DFT results

compound & symmetry & method & result \\
\hline
CaMgAgGa intermetallic & F$\bar{4}$3m, #216 & DFT-r2SCAN & mean Bader effective charge Q$_{B}$ of Ca 1.30 e; mean Bader effective charge Q$_{B}$ of Mg 1.46 e; mean Bader effective charge Q$_{B}$ of Ag -1.28 e; mean Bader effective charge Q$_{B}$ of Ga -1.48 e \\
CuMo2SbO8 & C2/c & DFT-r2SCAN & mean Bader effective charge Q$_{B}$ of Cu 1.09 e; mean Bader effective charge Q$_{B}$ of Mo 2.76 e; mean Bader effective charge Q$_{B}$ of Sb 2.03 e; mean Bader effective charge Q$_{B}$ of O -1.08 e \\
yttrium oxide (Y$_{6}$O) & Pnma, #62 & DFT-r2SCAN & mean Bader effective charge Q$_{B}$ of Y 0.30 e; mean Bader effective charge Q$_{B}$ of O -1.60 e \\
Y3CoIn3Sn2 & P-62m & DFT-r2SCAN & mean Bader effective charge Q$_{B}$ of Y 1.56 e; mean Bader effective charge Q$_{B}$ of Co -0.84 e; mean Bader effective charge Q$_{B}$ of In -0.30 e; mean Bader effective charge Q$_{B}$ of Sn -1.48 e \\
lanthanum nickel antimonide (LaNiSb) & F$\bar{4}$3m, #216 & DFT-r2SCAN & mean Bader effective charge Q$_{B}$ of La 1.41 e; mean Bader effective charge Q$_{B}$ of Ni -0.53 e; mean Bader effective charge Q$_{B}$ of Sb -0.88 e \\
rubidium silver cadmium fluoride (Rb$_{3}$AgCd$_{2}$F$_{9}$) & P$\bar{3}$m1, #164 & DFT-r2SCAN & mean Bader effective charge Q$_{B}$ of Rb 0.91 e; mean Bader effective charge Q$_{B}$ of Ag 1.22 e; mean Bader effective charge Q$_{B}$ of Cd 1.50 e; mean Bader effective charge Q$_{B}$ of F -0.77 e \\
MgAu$_{14}$Sn intermetallic & Amm2, #38 & DFT-r2SCAN & mean Bader effective charge Q$_{B}$ of Mg 1.64 e; mean Bader effective charge Q$_{B}$ of Au -0.16 e; mean Bader effective charge Q$_{B}$ of Sn 0.60 e \\
Y3Ga4Ge2 & C2/m & DFT-r2SCAN & mean Bader effective charge Q$_{B}$ of Y 1.61 e; mean Bader effective charge Q$_{B}$ of Ga -0.65 e; mean Bader effective charge Q$_{B}$ of Ge -1.12 e \\
Y$_{6}$Zn$_{2}$In intermetallic & Immm, #71 & DFT-r2SCAN & mean Bader effective charge Q$_{B}$ of Y 1.09 e; mean Bader effective charge Q$_{B}$ of Zn -2.00 e; mean Bader effective charge Q$_{B}$ of In -2.51 e \\
nickel indium titanium oxide (NiIn$_{2}$TiO$_{6}$) & R3, #146 & r2SCAN+U & mean Bader effective charge Q$_{B}$ of Ni 1.35 e; mean Bader effective charge Q$_{B}$ of In 1.97 e; mean Bader effective charge Q$_{B}$ of Ti 2.38 e; mean Bader effective charge Q$_{B}$ of O -1.28 e \\
Ba$_{6}$Ca$_{2}$RuIr$_{3}$O$_{18}$ & Cm, #8 & DFT-r2SCAN & mean Bader effective charge Q$_{B}$ of Ba 1.62 e; mean Bader effective charge Q$_{B}$ of Ca 1.56 e; mean Bader effective charge Q$_{B}$ of Ru 2.04 e; mean Bader effective charge Q$_{B}$ of Ir 1.94 e; mean Bader effective charge Q$_{B}$ of O -1.15 e \\
Sr$_{5}$Zn$_{4}$ intermetallic & C2/m, #12 & DFT-r2SCAN & mean Bader effective charge Q$_{B}$ of Sr 1.17 e; mean Bader effective charge Q$_{B}$ of Zn -1.47 e \\
Cs3CaPb2Cl9 & P-3m1 & r2SCAN+rVV10 & mean Bader effective charge Q$_{B}$ of Cs 0.90 e; mean Bader effective charge Q$_{B}$ of Ca 1.58 e; mean Bader effective charge Q$_{B}$ of Pb 1.33 e; mean Bader effective charge Q$_{B}$ of Cl -0.77 e \\
ScPt$_{2}$ intermetallic & Pnma, #62 & DFT-r2SCAN & mean Bader effective charge Q$_{B}$ of Sc 1.69 e; mean Bader effective charge Q$_{B}$ of Pt -0.84 e \\
barium rhodium antimonide (BaRh$_{4}$Sb$_{12}$) & Im$\bar{3}$, #204 & r2SCAN+rVV10 & mean Bader effective charge Q$_{B}$ of Ba 1.27 e; mean Bader effective charge Q$_{B}$ of Rh -0.62 e; mean Bader effective charge Q$_{B}$ of Sb 0.10 e \\
lead zinc indium oxide (PbZnIn$_{2}$O$_{6}$) & R3, #146 & DFT-r2SCAN & mean Bader effective charge Q$_{B}$ of Pb 2.07 e; mean Bader effective charge Q$_{B}$ of Zn 1.37 e; mean Bader effective charge Q$_{B}$ of In 1.96 e; mean Bader effective charge Q$_{B}$ of O -1.23 e \\
Sc6ZnGa3 & P21/m & DFT-r2SCAN & mean Bader effective charge Q$_{B}$ of Sc 1.27 e; mean Bader effective charge Q$_{B}$ of Zn -2.00 e; mean Bader effective charge Q$_{B}$ of Ga -1.86 e \\
magnesium manganese selenide (MgMnSe$_{2}$) & Pna2$_{1}$, #33 & r2SCAN+rVV10 & mean Bader effective charge Q$_{B}$ of Mg 1.65 e; mean Bader effective charge Q$_{B}$ of Mn 1.14 e; mean Bader effective charge Q$_{B}$ of Se -1.39 e \\
titanium vanadium carbide (TiVC) & I$\bar{4}$2d, #122 & DFT-r2SCAN & mean Bader effective charge Q$_{B}$ of Ti 1.26 e; mean Bader effective charge Q$_{B}$ of V 0.95 e; mean Bader effective charge Q$_{B}$ of C -2.21 e \\
Sc2TiGaN & P4/mmm & DFT-r2SCAN & mean Bader effective charge Q$_{B}$ of Sc 1.49 e; mean Bader effective charge Q$_{B}$ of Ti 1.12 e; mean Bader effective charge Q$_{B}$ of Ga -2.04 e; mean Bader effective charge Q$_{B}$ of N -2.06 e \\
lanthanum copper tin germanide (La$_{2}$Cu$_{2}$SnGe) & P$\bar{6}$m2, #187 & DFT-r2SCAN & mean Bader effective charge Q$_{B}$ of La 1.55 e; mean Bader effective charge Q$_{B}$ of Cu -0.44 e; mean Bader effective charge Q$_{B}$ of Sn -0.99 e; mean Bader effective charge Q$_{B}$ of Ge -1.21 e \\
Zr$_{4}$IrGa intermetallic & I422, #97 & DFT-r2SCAN & mean Bader effective charge Q$_{B}$ of Zr 0.89 e; mean Bader effective charge Q$_{B}$ of Ir -2.25 e; mean Bader effective charge Q$_{B}$ of Ga -1.30 e \\
NaBS$_{2}$O$_{8}$ & P2/c, #13 & DFT-r2SCAN & mean Bader effective charge Q$_{B}$ of Na 0.92 e; mean Bader effective charge Q$_{B}$ of B 2.46 e; mean Bader effective charge Q$_{B}$ of S 4.08 e; mean Bader effective charge Q$_{B}$ of O -1.44 e \\
europium zirconium iodide (EuZrI$_{6}$) & C2/c, #15 & r2SCAN+rVV10 & mean Bader effective charge Q$_{B}$ of Eu 1.52 e; mean Bader effective charge Q$_{B}$ of Zr 2.01 e; mean Bader effective charge Q$_{B}$ of I -0.59 e \\